Relaxed structures from a DFT study of interstitial Ag at the Cd core of the Frank partial of interstitial type in CdTe (F-43m)

They can include metastable forms and reference structures, such as a clean host or a free molecule. Learned potentials proposed many of the starting structures, and made any amorphous part.

Carriers that the clean core traps (312 Cd and 312 Te atoms, charge -1, net moment 1 μB), relaxed in r2SCAN:
624
Lattice="24.1519 -24.6526 0.0031 23.9229 24.6526 -0.1369 0 0 18.5481" pbc="T T T"
Cd 41.654 2.277 -0.107
Te 33.54 3.316 -0.062
Cd 35.855 5.043 -0.058
Te 19.881 7.147 -0.052
Te 28.043 7.088 -0.079
Cd 22.597 8.014 -0.063
Cd 30.718 8.104 -0.104
Cd 14.679 8.762 -0.053
Te 22.682 10.869 -0.087
Te 30.763 10.977 -0.118
Cd 25.373 11.795 -0.101
Cd 17.401 12.192 -0.07
Te 27.933 -15.613 -0.029
Cd 30.632 -14.772 -0.031
Te 14.686 -12.541 0.006
Te 30.63 -11.949 -0.027
Te 22.633 -11.826 -0.029
Cd 17.249 -11.264 -0.014
Cd 33.401 -11.346 -0.029
Cd 25.303 -10.85 -0.032
Te 33.354 -8.489 -0.027
Te 17.355 -8.419 -0.013
Cd 12.058 -8.179 0.022
Te 25.335 -8.009 -0.031
Cd 36.132 -7.946 -0.014
Cd 19.927 -7.163 -0.024
Cd 28.04 -7.109 -0.029
Te 12.222 -5.362 0.031
Cd 6.768 -5.104 0.007
Te 36.08 -5.065 0.026
Te 19.957 -4.303 -0.023
Te 28.097 -4.257 -0.025
Cd 30.838 -3.426 -0.017
Cd 22.629 -3.303 -0.026
Te 6.708 -2.29 -0.004
Te 30.852 -0.54 0.012
Te 22.609 -0.446 -0.03
Cd 17.051 0.335 -0.033
Cd 33.579 0.352 -0.011
Cd 25.328 0.462 -0.02
Te 17.007 3.34 -0.004
Te 25.303 3.315 -0.043
Cd 28.024 4.231 -0.047
Cd 19.723 4.261 -0.034
Te 11.846 8.535 0.027
Te 14.627 11.647 -0.037
Cd 11.852 5.739 0.157
Cd 37.738 1.981 1.091
Cd 40.498 -1.373 2.008
Te 8.04 1.555 2.038
Te 43.119 -2.34 2.111
Cd 13.654 -1.029 2.072
Cd 45.495 2.394 2.132
Cd 24.126 23.228 2.147
Te 40.238 -5.804 2.186
Cd 42.99 -5.147 2.169
Te 16.011 -4.701 2.246
Cd 8.043 -1.236 2.225
Te 40.352 1.411 2.206
Cd 5.355 2.405 2.186
Te 12.847 4.118 2.211
Te 37.398 4.516 2.241
Cd 15.627 4.578 2.244
Cd 39.962 5.76 2.153
Cd 7.718 6.089 2.245
Te 32.102 7.181 2.214
Cd 26.667 8.017 2.24
Cd 34.559 8.678 2.161
Te 26.731 10.867 2.217
Te 18.638 11.078 2.248
Te 34.687 11.523 2.184
Cd 21.366 11.864 2.229
Cd 29.396 11.892 2.2
Te 21.407 14.703 2.203
Te 29.458 14.745 2.186
Cd 24.098 15.602 2.193
Cd 16.08 16.032 2.221
Cd 32.045 15.96 2.179
Te 24.103 18.435 2.168
Cd 26.757 19.416 2.172
Te 24.203 -23.255 2.278
Te 21.39 -19.443 2.292
Te 29.207 -19.434 2.271
Cd 24.016 -18.423 2.287
Te 16.012 -16.076 2.311
Te 31.926 -15.75 2.285
Te 23.964 -15.596 2.289
Cd 18.608 -14.908 2.296
Cd 26.625 -14.635 2.282
Te 34.683 -12.347 2.317
Te 18.654 -12.074 2.301
Cd 13.291 -11.768 2.329
Te 26.632 -11.804 2.289
Cd 21.264 -10.928 2.29
Cd 29.337 -10.937 2.288
Te 37.423 -9.043 2.3
Te 21.306 -8.08 2.29
Te 29.359 -8.098 2.291
Cd 15.944 -7.554 2.281
Cd 32.112 -7.364 2.289
Cd 23.976 -7.08 2.29
Te 8.227 -5.864 2.3
Cd 10.807 -4.596 2.338
Te 32.135 -4.494 2.301
Te 24.021 -4.23 2.287
Cd 18.552 -3.39 2.297
Cd 26.727 -3.315 2.294
Te 2.838 -2.402 2.316
Te 18.499 -0.507 2.296
Te 26.741 -0.46 2.296
Cd 29.466 0.436 2.326
Cd 21.196 0.478 2.285
Te 21.155 3.339 2.286
Te 29.432 3.301 2.273
Cd 23.89 4.226 2.278
Cd 32.13 4.279 2.252
Te 23.965 7.079 2.258
Te 15.83 7.507 2.272
Cd 18.577 8.214 2.256
Cd 13.338 12.739 2.28
Te 13.431 -8.933 2.36
Cd 34.918 -3.824 2.362
Te 10.863 -1.758 2.444
Te 34.881 -0.885 2.352
Cd 10.544 9.475 2.359
Cd 37.065 0.022 3.992
Te 39.047 -2.046 4.333
Cd 44.389 -1.417 4.442
Cd 11.783 5.477 4.414
Cd 38.909 -4.833 4.503
Te 4.002 1.441 4.494
Te 44.292 1.391 4.462
Cd 8.965 2.369 4.548
Te 41.391 5.072 4.481
Te 35.961 7.909 4.479
Cd 30.72 8.108 4.533
Cd 38.493 9.263 4.493
Te 22.676 10.864 4.547
Te 30.764 10.981 4.52
Cd 25.369 11.797 4.533
Cd 33.296 12.325 4.504
Te 25.426 14.641 4.509
Te 17.366 14.995 4.541
Cd 28.09 15.64 4.502
Cd 20.111 15.701 4.521
Te 20.126 18.522 4.488
Te 28.107 18.479 4.481
Cd 22.809 19.412 4.489
Te 22.864 22.242 4.464
Cd 25.509 -22.24 4.55
Te 25.304 -19.413 4.597
Cd 20.079 -18.525 4.617
Cd 27.944 -18.441 4.589
Te 20.007 -15.713 4.617
Te 27.923 -15.618 4.599
Cd 30.614 -14.768 4.582
Cd 22.637 -14.655 4.61
Te 14.7 -12.549 4.636
Te 30.626 -11.945 4.607
Te 22.632 -11.822 4.612
Cd 33.39 -11.314 4.633
Cd 17.249 -11.243 4.611
Cd 25.303 -10.849 4.609
Te 9.503 -9.487 4.643
Te 33.352 -8.468 4.617
Te 17.342 -8.396 4.601
Te 25.337 -8.008 4.61
Cd 36.135 -7.944 4.623
Cd 19.928 -7.176 4.609
Cd 28.041 -7.108 4.611
Cd 6.799 -5.077 4.596
Te 19.967 -4.315 4.598
Te 28.096 -4.257 4.615
Cd 14.683 -3.929 4.623
Cd 30.838 -3.428 4.618
Cd 22.636 -3.305 4.603
Te 6.832 -2.25 4.574
Cd 4.152 -1.377 4.603
Te 22.619 -0.449 4.596
Cd 17.091 0.418 4.619
Cd 33.576 0.354 4.63
Cd 25.336 0.461 4.611
Cd 41.639 2.273 4.561
Te 25.307 3.314 4.597
Te 33.541 3.318 4.574
Te 16.957 3.369 4.583
Cd 28.028 4.232 4.591
Cd 19.709 4.253 4.596
Cd 35.851 5.054 4.578
Te 8.972 5.175 4.595
Te 19.856 7.138 4.583
Te 28.045 7.089 4.559
Cd 22.58 8.009 4.571
Te 11.836 8.323 4.626
Cd 14.644 8.732 4.577
Te 14.593 11.605 4.601
Cd 17.372 12.159 4.562
Cd 12.029 -8.119 4.669
Te 12.133 -5.287 4.734
Te 36.082 -5.063 4.666
Te 14.576 -1.074 4.664
Te 30.85 -0.541 4.651
Te 11.713 1.781 4.943
Cd 11.54 -1.078 5.067
Cd 37.717 1.991 5.663
Cd 40.484 -1.375 6.652
Te 40.228 -5.81 6.821
Cd 42.979 -5.152 6.807
Te 43.103 -2.345 6.756
Te 7.686 1.402 6.826
Cd 45.572 2.384 6.759
Cd 39.95 5.763 6.791
Cd 34.56 8.676 6.801
Te 34.689 11.52 6.818
Cd 29.391 11.889 6.837
Te 21.409 14.699 6.837
Te 29.448 14.742 6.824
Cd 24.102 15.6 6.827
Cd 32.027 15.969 6.82
Te 24.123 18.434 6.8
Cd 26.781 19.42 6.799
Cd 24.156 23.242 6.762
Te 24.292 -23.238 6.897
Te 21.403 -19.454 6.928
Te 29.209 -19.399 6.921
Cd 24.023 -18.427 6.915
Te 31.906 -15.708 6.919
Te 23.971 -15.6 6.924
Cd 18.6 -14.896 6.93
Cd 26.633 -14.642 6.923
Te 34.687 -12.401 6.929
Te 18.645 -12.062 6.933
Cd 13.295 -11.777 6.949
Te 26.633 -11.809 6.926
Cd 21.26 -10.926 6.931
Cd 29.334 -10.939 6.926
Te 37.416 -9.054 6.936
Te 21.303 -8.078 6.93
Te 29.363 -8.099 6.929
Cd 15.968 -7.599 6.941
Cd 32.111 -7.347 6.934
Cd 23.973 -7.077 6.927
Te 8.162 -5.856 6.949
Te 16.08 -4.749 6.928
Te 32.142 -4.48 6.939
Te 24.013 -4.227 6.927
Cd 18.595 -3.379 6.916
Cd 26.721 -3.315 6.932
Te 2.872 -2.393 6.908
Te 18.533 -0.503 6.918
Te 26.735 -0.46 6.936
Cd 21.219 0.479 6.913
Te 40.303 1.405 6.851
Cd 5.079 2.443 6.887
Te 21.147 3.34 6.916
Te 29.433 3.299 6.911
Cd 23.883 4.227 6.91
Cd 32.132 4.278 6.888
Te 37.392 4.505 6.872
Cd 7.723 6.149 6.906
Te 23.958 7.08 6.889
Te 32.103 7.18 6.85
Te 15.81 7.499 6.92
Cd 26.662 8.016 6.874
Cd 18.579 8.213 6.902
Cd 10.544 9.4 6.923
Te 26.725 10.866 6.852
Te 18.631 11.073 6.884
Cd 21.363 11.859 6.864
Cd 13.333 12.731 6.926
Cd 16.074 16.024 6.856
Te 16.007 -16.072 6.95
Te 13.439 -8.943 6.965
Cd 34.927 -3.808 6.999
Cd 8.08 -1.41 6.956
Te 34.907 -0.866 6.986
Cd 29.461 0.434 6.964
Cd 15.882 4.54 6.976
Cd 10.693 -4.526 7.069
Te 12.963 4.735 7.109
Te 10.757 -1.761 7.584
Te 12.021 2.148 7.656
Cd 37.068 0.037 8.67
Te 14.527 -0.909 8.834
Cd 9.222 2.516 8.847
Te 39.039 -2.051 8.978
Cd 38.907 -4.838 9.143
Cd 44.41 -1.419 9.068
Te 44.303 1.39 9.065
Te 41.393 5.074 9.109
Te 35.964 7.902 9.115
Cd 38.488 9.272 9.133
Cd 33.296 12.324 9.136
Te 25.417 14.635 9.149
Cd 28.079 15.63 9.143
Te 20.136 18.531 9.119
Te 28.08 18.467 9.129
Cd 22.82 19.42 9.113
Te 22.889 22.248 9.079
Te 25.297 -19.404 9.24
Cd 20.082 -18.523 9.244
Cd 27.938 -18.435 9.246
Te 20.006 -15.711 9.245
Te 27.927 -15.614 9.246
Cd 22.638 -14.66 9.242
Te 30.626 -11.943 9.247
Te 22.634 -11.826 9.246
Cd 33.395 -11.336 9.239
Cd 25.304 -10.85 9.244
Te 33.352 -8.482 9.244
Te 25.337 -8.009 9.244
Cd 19.93 -7.163 9.249
Cd 28.041 -7.109 9.246
Te 28.098 -4.257 9.249
Cd 14.658 -3.75 9.162
Cd 22.631 -3.304 9.248
Te 22.609 -0.448 9.243
Cd 17.042 0.324 9.249
Cd 41.651 2.276 9.166
Te 25.303 3.314 9.229
Te 33.54 3.316 9.211
Cd 28.025 4.231 9.225
Cd 19.726 4.253 9.247
Cd 35.854 5.043 9.215
Te 9.048 5.261 9.223
Te 19.856 7.138 9.223
Te 28.044 7.088 9.191
Cd 22.578 8.01 9.206
Cd 30.719 8.106 9.167
Te 22.671 10.864 9.186
Te 30.764 10.979 9.153
Te 14.625 11.639 9.241
Cd 25.364 11.792 9.171
Cd 17.402 12.182 9.208
Te 17.381 15.015 9.176
Cd 20.126 15.712 9.156
Cd 25.475 -22.228 9.254
Cd 30.62 -14.764 9.257
Te 14.689 -12.54 9.273
Cd 17.25 -11.26 9.26
Te 9.507 -9.491 9.268
Te 17.356 -8.414 9.261
Cd 12.054 -8.165 9.29
Cd 36.132 -7.946 9.26
Te 12.219 -5.341 9.313
Cd 6.77 -5.099 9.286
Te 36.08 -5.065 9.3
Te 19.958 -4.303 9.251
Cd 30.838 -3.426 9.257
Te 6.721 -2.28 9.278
Cd 4.061 -1.386 9.259
Te 30.853 -0.539 9.286
Cd 33.581 0.352 9.262
Cd 25.328 0.461 9.253
Te 3.957 1.434 9.25
Te 17.001 3.33 9.3
Te 11.85 8.534 9.303
Cd 14.686 8.762 9.264
Cd 11.82 5.771 9.621
Cd 37.735 1.982 10.362
Cd 40.497 -1.373 11.281
Te 8.124 1.572 11.347
Cd 42.991 -5.146 11.441
Te 43.118 -2.34 11.384
Cd 13.645 -1.019 11.382
Cd 45.496 2.394 11.4
Cd 39.96 5.761 11.426
Cd 34.56 8.677 11.432
Te 24.102 18.434 11.44
Cd 26.755 19.416 11.444
Cd 24.128 23.227 11.416
Te 24.204 -23.257 11.538
Cd 15.942 -7.538 11.55
Te 40.238 -5.802 11.458
Te 16.001 -4.683 11.51
Cd 8.063 -1.225 11.508
Te 40.348 1.411 11.479
Cd 5.419 2.396 11.473
Te 29.432 3.301 11.546
Te 12.838 4.063 11.548
Cd 32.131 4.278 11.524
Te 37.397 4.517 11.514
Te 5.06 5.209 11.545
Te 23.965 7.079 11.52
Te 32.102 7.18 11.485
Cd 26.667 8.016 11.509
Cd 18.572 8.208 11.548
Te 26.73 10.867 11.486
Te 18.637 11.073 11.526
Te 34.688 11.521 11.453
Cd 21.364 11.861 11.507
Cd 29.396 11.89 11.472
Te 21.407 14.701 11.477
Te 29.457 14.743 11.458
Cd 24.098 15.601 11.467
Cd 16.083 16.034 11.494
Cd 32.044 15.955 11.457
Te 21.392 -19.444 11.565
Cd 24.018 -18.423 11.56
Te 16.011 -16.075 11.583
Te 31.927 -15.745 11.558
Te 23.964 -15.596 11.564
Cd 18.608 -14.909 11.569
Cd 26.624 -14.634 11.562
Te 34.682 -12.325 11.581
Te 18.655 -12.075 11.572
Cd 13.292 -11.77 11.595
Te 26.633 -11.803 11.564
Cd 21.265 -10.927 11.565
Cd 29.337 -10.936 11.568
Te 37.425 -9.039 11.572
Te 13.435 -8.934 11.617
Te 21.308 -8.08 11.565
Te 29.36 -8.098 11.566
Cd 32.111 -7.362 11.564
Cd 23.977 -7.08 11.565
Te 8.225 -5.871 11.576
Cd 10.804 -4.611 11.639
Te 32.136 -4.492 11.575
Te 24.022 -4.23 11.561
Cd 34.919 -3.822 11.636
Cd 18.551 -3.39 11.57
Cd 26.728 -3.315 11.569
Te 2.84 -2.402 11.585
Te 34.883 -0.882 11.626
Te 18.498 -0.507 11.571
Te 26.742 -0.46 11.569
Cd 29.468 0.436 11.6
Cd 21.195 0.477 11.557
Te 21.159 3.339 11.562
Cd 23.893 4.226 11.55
Cd 15.614 4.57 11.565
Cd 7.713 6.094 11.573
Te 15.824 7.499 11.57
Cd 10.541 9.504 11.641
Cd 13.342 12.743 11.564
Te 10.867 -1.78 11.742
Cd 37.066 0.024 13.269
Te 39.048 -2.045 13.608
Cd 44.39 -1.416 13.713
Te 3.996 1.444 13.744
Te 44.289 1.392 13.729
Te 22.865 22.246 13.734
Cd 25.505 -22.237 13.809
Cd 38.91 -4.832 13.776
Te 6.832 -2.248 13.842
Cd 41.637 2.275 13.832
Te 33.54 3.318 13.848
Te 41.389 5.074 13.754
Cd 11.851 5.484 13.787
Te 28.045 7.089 13.828
Te 35.96 7.908 13.752
Cd 22.597 8.014 13.84
Cd 30.72 8.104 13.804
Cd 38.491 9.263 13.765
Te 22.687 10.869 13.82
Te 30.763 10.976 13.791
Cd 25.377 11.8 13.805
Cd 17.377 12.172 13.839
Cd 33.298 12.315 13.775
Te 25.429 14.644 13.782
Te 17.371 15.008 13.813
Cd 28.091 15.642 13.775
Cd 20.116 15.708 13.794
Te 20.128 18.529 13.761
Te 28.103 18.48 13.752
Cd 22.812 19.417 13.761
Te 25.305 -19.411 13.87
Cd 20.078 -18.525 13.889
Cd 27.947 -18.442 13.868
Te 20.006 -15.712 13.89
Te 27.929 -15.618 13.871
Cd 30.625 -14.775 13.871
Cd 22.637 -14.655 13.884
Te 14.697 -12.549 13.905
Te 30.629 -11.949 13.882
Te 22.632 -11.822 13.887
Cd 33.39 -11.31 13.91
Cd 17.247 -11.244 13.88
Cd 25.303 -10.849 13.885
Te 9.506 -9.5 13.915
Te 33.353 -8.464 13.89
Te 17.341 -8.398 13.863
Cd 12.039 -8.147 13.938
Te 25.337 -8.008 13.885
Cd 36.136 -7.941 13.897
Cd 19.926 -7.175 13.882
Cd 28.042 -7.108 13.887
Cd 6.794 -5.072 13.868
Te 36.083 -5.06 13.939
Te 19.966 -4.315 13.87
Te 28.096 -4.256 13.89
Cd 14.687 -3.915 13.902
Cd 30.839 -3.429 13.894
Cd 22.635 -3.304 13.875
Cd 4.157 -1.372 13.873
Te 30.85 -0.541 13.926
Te 22.62 -0.449 13.868
Cd 17.081 0.423 13.894
Cd 33.576 0.354 13.905
Cd 25.336 0.462 13.884
Cd 9.037 2.368 13.903
Te 25.309 3.315 13.869
Te 16.973 3.375 13.871
Cd 28.029 4.232 13.864
Cd 19.712 4.261 13.873
Cd 35.85 5.054 13.852
Te 9.013 5.178 13.872
Te 19.88 7.147 13.858
Te 11.833 8.355 13.876
Cd 14.643 8.736 13.897
Te 14.6 11.618 13.878
Te 12.158 -5.322 14.004
Te 14.577 -1.066 13.962
Cd 11.486 -1.048 14.371
Te 11.734 1.761 14.479
Cd 37.717 1.992 14.942
Cd 40.486 -1.374 15.926
Te 43.106 -2.34 16.03
Cd 45.566 2.385 16.027
Cd 24.156 23.245 16.033
Te 40.23 -5.804 16.095
Cd 42.982 -5.147 16.081
Te 7.627 1.404 16.102
Te 40.306 1.407 16.125
Te 37.392 4.507 16.147
Cd 39.949 5.766 16.065
Te 32.1 7.178 16.125
Cd 26.667 8.014 16.148
Cd 34.559 8.671 16.076
Te 26.725 10.863 16.126
Te 34.687 11.514 16.094
Cd 21.397 11.891 16.138
Cd 29.391 11.88 16.11
Te 21.425 14.726 16.112
Te 29.438 14.729 16.098
Cd 24.117 15.616 16.101
Cd 32.018 15.941 16.092
Cd 16.076 16.03 16.131
Te 24.127 18.447 16.075
Cd 26.785 19.428 16.071
Te 24.285 -23.235 16.157
Te 21.399 -19.453 16.2
Te 29.214 -19.395 16.193
Cd 24.02 -18.426 16.187
Te 16.004 -16.07 16.225
Te 31.921 -15.729 16.193
Te 23.972 -15.599 16.198
Cd 18.599 -14.896 16.203
Cd 26.637 -14.644 16.196
Te 34.687 -12.394 16.202
Te 18.642 -12.061 16.204
Cd 13.295 -11.789 16.225
Te 26.635 -11.81 16.2
Cd 21.257 -10.925 16.205
Cd 29.339 -10.942 16.201
Te 13.441 -8.957 16.242
Te 37.418 -9.045 16.209
Te 21.3 -8.077 16.204
Te 29.364 -8.101 16.204
Cd 15.969 -7.613 16.209
Cd 32.113 -7.35 16.211
Cd 23.97 -7.076 16.201
Te 8.136 -5.893 16.217
Te 16.093 -4.767 16.192
Te 32.143 -4.482 16.215
Te 24.011 -4.227 16.201
Cd 18.595 -3.375 16.189
Cd 26.72 -3.314 16.207
Te 2.872 -2.388 16.177
Cd 8.078 -1.387 16.229
Te 18.542 -0.5 16.186
Te 26.734 -0.459 16.21
Cd 29.46 0.434 16.238
Cd 21.224 0.484 16.185
Cd 5.039 2.448 16.152
Te 21.155 3.345 16.19
Te 29.432 3.299 16.185
Cd 23.887 4.229 16.184
Cd 32.131 4.276 16.163
Cd 15.83 4.591 16.235
Cd 7.749 6.117 16.192
Te 23.966 7.082 16.163
Te 15.906 7.568 16.195
Cd 18.637 8.275 16.177
Cd 10.561 9.403 16.192
Te 18.668 11.127 16.158
Cd 13.333 12.739 16.199
Cd 10.671 -4.59 16.313
Cd 34.927 -3.807 16.274
Te 34.907 -0.865 16.261
Te 13.022 4.814 16.295
Te 10.728 -1.865 16.861
Te 11.908 1.854 17.235
Cd 37.068 0.037 17.948
Te 14.568 -0.96 18.089
Cd 9.27 2.426 18.113
Te 39.041 -2.05 18.253
Cd 44.411 -1.417 18.344
Te 44.307 1.393 18.341
Cd 38.908 -4.838 18.419
Cd 14.674 -3.791 18.436
Te 41.393 5.074 18.383
Te 35.963 7.901 18.392
Cd 38.487 9.271 18.41
Cd 33.296 12.319 18.412
Te 25.419 14.638 18.424
Cd 28.08 15.631 18.418
Cd 20.129 15.719 18.431
Te 20.139 18.538 18.395
Te 28.076 18.466 18.404
Cd 22.823 19.426 18.389
Te 22.891 22.254 18.354
Cd 25.442 -22.225 18.525
Te 25.291 -19.401 18.513
Cd 20.081 -18.521 18.518
Cd 27.934 -18.435 18.51
Te 20.005 -15.709 18.519
Cd 22.638 -14.66 18.515
Te 9.508 -9.498 18.543
Cd 4.056 -1.387 18.534
Te 3.916 1.43 18.513
Te 9.056 5.203 18.493
Te 17.383 15.026 18.451
